DFT results

ωB97M-V//ωB97X-D3(BJ) run on precursor complex in the gas-phase ligand metathesis of ReCl5 with BH3 giving ReHCl4 and BH2Cl, spin triplet (remark: not checked against measurements; strong spin-orbit coupling is left out) finished: relative enthalpy ΔH at 298 K (isolated reactants taken as zero) = -23.8 kJ/mol
PBE0-D3(BJ)//ωB97X-D3(BJ) run on product complex (PC) for the ligand exchange VOCl3(g) + AlH(CH3)2(g) → VH(O)Cl2(g) + Al(CH3)2Cl(g), multiplicity: singlet (remark: not checked against measurements) finished: relative enthalpy ΔH at 298 K (isolated reactants taken as zero) = -129.8 kJ/mol
PBE0-D3(BJ)//ωB97X-D3(BJ) run on product complex (PC) for the ligand exchange TaH2(CH3)Cl2(g) + BH3(g) → TaH3Cl2(g) + BH2CH3(g), multiplicity: singlet (remark: not checked against measurements) finished: relative enthalpy ΔH at 298 K (isolated reactants taken as zero) = -222.3 kJ/mol
ωB97M-V//ωB97X-D3(BJ) run on reactant complex of the gas-phase ligand exchange Cu(iPr-amd) + SiCl4 → CuCl + SiCl3N(C(CH3)(NCH(CH3)2))(CH(CH3)2), singlet; iPr-amd: N,N'-diisopropylacetamidinate (remark: not checked against measurements) finished: relative enthalpy ΔH at 298 K (isolated reactants taken as zero) = -53.8 kJ/mol